| Compound | Symmetry | Method | Result |
|---|---|---|---|
| Sr2MgWO6 | P21/c | r²SCAN | magnitude of the Mg quadrupole coupling constant 0.442 MHz; highest Mg NQR frequency 0.124 MHz; EFG V_zz (W) 1.47 ×10²¹ V/m²; η_Q(W) 0.45 |
| V2Rh6Pt | C2/m, no. 12 | r²SCAN | EFG V_zz (V) -0.47 ×10²¹ V/m²; η_Q(V) 0.72; magnitude of the V quadrupole coupling constant 0.592 MHz; highest V NQR frequency 0.120 MHz |